Computed values

* Heusler SnTaCo₂: DFT-PBEsol net magnetic moment 0.0 μB/atom
* Sn₄Pb₅Te₁₀(0001) surface (R3̄m, #166): DFT-r2SCAN surface energy 0.1 J/m2
* ScCu₂CsBr₆ (P1, #1): r2SCAN+rVV10 density 4.49 g/cm³, cohesive energy 3.55 eV/atom
* NbDyRa₂O₆ (Fm3̄m, #225): DFT-HSE06 (remark: 4f levels left out) calculated band gap 4.6 eV
* SnPtLiNa(110) surface (F4̄3m, #216): DFT-r2SCAN work function 2.8 eV
* κ-Co3AlC (Pm-3m): DFT-r2SCAN volume 10 Å³/atom
* Cs2PdCd6 (P-3m1): DFT-r2SCAN volume 36 Å³/atom
* AgMg2InTe4 (I-4): DFT-r2SCAN formation energy -0.7 eV/atom
* BeMg₂Cl₆ (P3̄1m, #162): r2SCAN+rVV10 net magnetic moment 0.0 μB/atom
* Pb₅Rh₃Rb₂ (R3̄m, #166): DFT-PBE net magnetic moment 0.0 μB/atom
* AlCu₄Er (Cmmm, #65): DFT-r2SCAN density 8.39 g/cm³, energy above competing phases -9 meV/atom, states at Fermi level 0.45 per eV per atom
* InBiBa₂Se₅ (Cmc2₁, #36): DFT-HSE06 calculated least direct gap 2.09 eV
* ⅔ H + ⅓ Cl on Si(111) at −2.5% strain: DFT-PBEsol grafting energy -0.235 eV per site
* BaZnC₂O₆ (R3̄, #148): DD-r2SCANH with spin-orbit coupling calculated band gap 8.1 eV
* Sn₄Ir₄Sr₃(110) surface (I4̄3m, #217), differently terminated: DFT-PBE surface energy 1.0 J/m2
* Fe₂SiP(111) surface (P2₁, #4): learned potential, on a structure that it relaxed and DFT didn't adsorption energy of C by a learned potential, which relaxed the structure 2.04 eV, adsorption energy of O by a learned potential, which relaxed the structure -0.51 eV, adsorption energy of C less that of O by a learned potential, which relaxed the structure 2.55 eV